Simulation summary

IrRbCs2O6 [Fm-3m, cubic]
functional: DFT (PBEsol)
formation energy: -1.08 eV per atom

In4P2AsSb [R3m, rhombohedral]
functional: DFT (PBEsol)
volume: 28.3 Å³ per atom

Al2WHf3 [P-3m1, trigonal]
functional: MACE-MPA-0 (machine-learned potential)
lowest optical phonon at the zone centre (negative if imaginary): 88.19 cm⁻¹

AlCoF5 [Immm, orthorhombic]
functional: HSE06 hybrid DFT
density: 3.675 g/cm³
mean distance to the nearest neighbour: 1.815 Å
lattice constant a: 3.542 Å
lattice constant b: 6.197 Å
lattice constant c: 7.448 Å
mean distance from the Co site to its 2 nearest neighbours: 1.939 Å

K2CsI3 [P-3m1, trigonal]
functional: optB88-vdW
mean electron effective mass: 0.33 electron masses

Hf2ScN [P63/mmc], +2.4% uniaxial strain along [11-20]
functional: r2SCAN+SOC
density of states within about 0.2 eV of the Fermi level: 0.772 states/eV per atom

Cs2Rb2BeAsP [R3m]
functional: r2SCAN meta-GGA
lowest optical phonon at the zone centre (negative if imaginary): 32.89 cm⁻¹
mean electronic relative permittivity: 4.354
long-wavelength refractive index (mean over directions): 2.087

RuW3 [Pm-3m, cubic]
functional: MS0
calculated band gap: 0.00 eV

BeCdSi2Bi4 [I-4, tetragonal]
functional: HSE06 hybrid DFT
volume: 30.1 Å³ per atom

NaCaAsO4 [I-4]
functional: DFT (PBEsol)
calculated band gap: 3.78 eV

GaIn2F5 [I4mm, tetragonal]
functional: r2SCAN meta-GGA
calculated smallest direct gap: 2.914 eV

BaSr2MgSi2O8 [P-3m1]
functional: HSE06 hybrid DFT
remark: without LO-TO splitting
highest zone-center phonon frequency: 1021 cm⁻¹

Mg2Ca7SrBa2 [I4mm, tetragonal]
functional: MACE-MPA-0 (machine-learned potential)
formation energy: -0.01 eV per atom

t-zirconium(IV) oxide, -1% biaxial strain in the (100) plane
functional: HSE06 hybrid DFT
calculated band gap: 5.67 eV
expt.: unstrained ZrO2 (tetragonal, P42/nmc): band gap 5.8 eV

AlCs2Br5 [P4/mmm, tetragonal]
functional: HSE06 hybrid DFT
formation energy: -1.66 eV per atom

AlRhMoNb [P4mm, tetragonal]
functional: OFR2
formation energy: -0.36 eV per atom